At the r2SCAN+rVV10 level, HCOOH adsorbed on Si(111), with one CH3 on each top Si atom (coverage 0.87 per nm², intact) shows a shortest nonbonded distance from H of the adsorbed species to C of the substrate surface of 2.27 Å, a largest adsorption-induced change in C-O bond length of -0.006 Å, a largest adsorption-induced change in O-H bond length of 0.005 Å and a largest adsorption-induced change in C-H bond length of 0.001 Å.

According to r2SCAN+rVV10, HCl adsorption on the pristine 2×1 diamond(100) surface with symmetric dimers (adsorbed as the whole molecule, 0.99 per square nanometre) (remark: a lower magnetic state wasn't used; at best metastable, as a reacted form is lower in r2SCAN+rVV10) has a shortest nonbonded distance from H of the adsorbed species to C of the substrate surface of 1.94 Å and a largest adsorption-induced change in Cl-H bond length of 0.035 Å.